{"compound": "tetragonal SnSi2", "space_group": "I41/amd", "method": "r²SCAN+D3(BJ)", "calculated band gap Eg [eV]": 0.00}